Computed values

| Compound | Theory | Remark | Dens. [g cm⁻³] |
|---|---|---|---|
| amorphous tin-silicon-sulfur (10 at.% Sn, 5 at.% Si and 85 at.% S) | r2SCAN+rVV10 | a learned potential made the glass | 2.54 |
| amorphous gallium-selenium (7 at.% Ga and 93 at.% Se) | r2SCAN+rVV10 | a learned potential made the glass | 4.28 |